Simulation summary

Crystal; Case; Theory; Remark; Result
regular near-interface Si–Si bond in SiO2/Si(001) model 2; 1.9 Å into the Si from interface 1, at a site bonded to 2 O + 2 Si; HSE06; "one site in one model; one charge is only metastable; this method missed its lab check"; "transition level above valence band of Si (+2/+1) -0.16 eV; transition level below conduction band of Si (+2/+1) 1.29 eV; transition level above valence band of amorphous SiO2 (+2/+1) 3.60 eV; transition level below conduction band of amorphous SiO2 (+2/+1) 3.87 eV; transition level above valence band of Si (+2/0) -0.75 eV; transition level below conduction band of Si (+2/0) 1.88 eV"
amorphous InGaZnO4; "O atom (bonded to 2 In and 2 Zn; 3.19 Å from the defect) at an O vacancy holding one H (charge -1; as H on metal; the missing O was bonded to 2 In and 2 Zn; nearest metals In at 2.0 Å, Zn at 2.0 Å, In at 2.5 Å, Zn at 2.8 Å and Ga at 3.6 Å)"; HSE06 on r²SCAN geometries; "such values missed their lab check; a learned potential made the glass; it may ionize in a larger cell; metals trap two of the electrons, and in HSE06 such forms are almost never as stable as charge +1"; quadrupole coupling C_Q of ¹⁷O -3.27 MHz
hydroxylated α-cristobalite SiO2(101) (single silanols, 4.9 OH/nm²); "Zn atom (in C2H7HfO3Zn; bonded to 2 O and C) of the adsorbed product of the step Hf-O-H* + ZnEt2 → Hf-O-ZnEt* + C2H6 (earlier: HfCl4 binds at O-H and loses Cl as HCl, then H2O replaces the grafted group's Cl with OH, releasing HCl (three times)), coverage 0.61 per nm²"; r²SCAN on r²SCAN+rVV10 geometries; the product may have lower forms; "Bader charge of Zn (ground state) 0.98 e; Bader charge of Zn (with the core hole, counting its charge) 1.55 e; adsorbate's gain of Bader electrons with the core hole (which overstates the charge transfer) 0.12"
single W atom on unsupported monolayer hexagonal BN with one B vacancy at 6% equibiaxial tensile strain; -; r²SCAN+rVV10; this method missed its lab check; "binding energy (at its deepest site, against the free atom, positive if bound) 10.92 eV; energy relative to the free atom (at the transition state for passing through) -10.58 eV; energy relative to bulk W (at its deepest site) -2.56 eV; energy relative to bulk W (at the transition state for passing through) -2.22 eV; energy relative to an adatom on the pristine sheet (at its deepest site) -10.44 eV; energy relative to an adatom on the pristine sheet (at the transition state for passing through) -10.10 eV"
sinoite (Si2N2O); sodium diffusing interstitially, path: the lowest for long-range travel along one line, charge +1; PBEsol; not checked against measurements; "lowest principal value of the saddle's elastic dipole less the ground state's orientation average (positive if it expands the crystal) 0.5 eV; middle principal value of the saddle's elastic dipole less the ground state's orientation average (positive if it expands the crystal) 0.6 eV; highest principal value of the saddle's elastic dipole less the ground state's orientation average (positive if it expands the crystal) 7.9 eV"
gas-phase dissociative ionization e⁻ + EtCHO → CH3CHCHO + H⁺ + 2 e⁻; parent molecule: propanal; r²SCAN-D4//ωB97X-D3(BJ); -; thermochemical threshold energy at 0 K 17.13 eV
SiH3SiH2 on Cu(111); -; rev-vdW-DF2; -; "shortest bond from adsorbate Si to surface Cu 2.29 Å; shortest bond from adsorbate H to surface Cu 1.67 Å; longest Si-H bond length within the adsorbate 1.62 Å; Si-Si bond length within the adsorbate 2.66 Å"
pair of bare Cu(111) and, as its reference, amorphous SiO2 with 4.1 OH/nm²; "initial uptake of (cyclopentadienyl)tris(dimethylamido)hafnium after the inhibitor pyridine (100 Pa; a full layer wherever it stays), precursor at 10 Pa"; transition-state theory on rev-vdW-DF2//r²SCAN+rVV10 (no better than guessing on published processes); "this method missed its lab check on sticking probabilities; first steps on ideal surfaces, not a film's selectivity; one patch of a glass that a learned potential made; the slab has a lower form; this approach missed its lab check on selectivity; uptake on Cu(111) is rough"; "log10 of the uptake rate on Cu(111) over that on SiO2 (150 °C) -1.6; log10 of the uptake rate on Cu(111) over that on SiO2 (250 °C) -2.5; log10 of the uptake rate on Cu(111) over that on SiO2 (350 °C) -3.1"